- AuCoSr2C [P4/mmm]: GGA-PBEsol bulk modulus 70 GPa